Calculations on NbAgCu4 (F-43m) with DFT-LDA yield an E_f of 0.07 eV atom⁻¹.

With rSCAN, we obtain for ThCr2Si2-type SrCo2Si2 (I4/mmm) (remark: doubtful: it includes the strain energy of another functional's geometry) an E_f of -0.45 eV atom⁻¹.